First-principles data

WTiGe2 (space group P-6m2) / PET-OMAD-S (machine-learned potential) / shear modulus (Hill average): 64.30 GPa / Young's modulus (Hill average): 170.2 GPa / elastic constant C11: 183.2 GPa / elastic constant C12: 122.8 GPa / elastic constant C13: 156.2 GPa / elastic constant C33: 272.8 GPa
Mg2In2O5 (space group R3m), under uniaxial strain of +1.5% in the [0001] direction / DFT (r2SCAN) (remark: without LO-TO splitting) / highest zone-center phonon frequency: 693 cm-1
Sc2RuNi (space group P4/mmm) / DFT (r2SCAN) / elastic constant C13: 76.38 GPa / elastic constant C33: 241.5 GPa / elastic constant C44: 51.72 GPa / Poisson's ratio (Hill average): 0.291 / longitudinal speed of sound in a polycrystal: 5.834 km/s / transverse speed of sound in a polycrystal: 3.166 km/s
Ta4GeSi (space group I422) / DFT-LDA / volume: 15.8 Å³/atom
InPbSb2 (space group R-3m) / hybrid DFT (HSE06) / bulk modulus: 53 GPa
Na2AlI3 (space group Immm) / WC / hole mass (harmonic mean over directions): 0.412 m_e
zinc-blende AlAs (space group F-43m), +1.5% biaxial strain in the (001) plane, other dimensions held / DD-RSH-CAM / calculated smallest direct gap: 2.529 eV; vs measured: unstrained AlAs (zincblende, F-43m): smallest direct gap 3.0 eV
GaAl2As2Sb (space group I-4m2), at 1.5 GPa / DFT (r2SCAN) (remark: without LO-TO splitting) / highest zone-center phonon frequency: 382 cm-1
WNbRuCu (space group P2/m) / DFT (PBEsol) / bulk modulus: 253 GPa
Al4AsSbBi2 (space group P2/m), at 1.5 GPa / DFT (PBEsol) / longest distance from Al to its first shell of neighbours: 3.022 Å / change in volume: -2.196 %
Mo3Co2Ni (space group P-6m2) / OFR2 / net magnetic moment: 0.18 μB/atom
TiRu2NiAl2 (space group Cmmm) / DFT (PBEsol) / bulk modulus: 210 GPa